First-principles data

* fcc Al, +1.5% biaxial strain in the (001) plane: GGA-PBEsol (remark: doubtful: the k-mesh, or the interpolation on it, may be too coarse) basal-plane resistivity due to electron-phonon scattering at 300 K 2.515 μΩ-cm, phonon-limited resistivity along the c axis at 300 K 2.560 μΩ-cm, electron-phonon coupling constant λ 0.441, mean free path of electrons at 300 K 21.14 nm [experiment: unstrained Al (Fm-3m): resistivity = 2.7 μΩ cm, resistivity = 2.67 μΩ cm (bulk), electron–phonon coupling constant = 0.38 (by McMillan's formula)]
* TiTaC₂ (space group I4₁/amd, No. 141): GGA-PBEsol basal-plane resistivity due to electron-phonon scattering at 300 K 13.66 μΩ-cm, phonon-limited resistivity along the c axis at 300 K 18.12 μΩ-cm, electron-phonon coupling constant λ 0.486, mean free path of electrons at 300 K 7.062 nm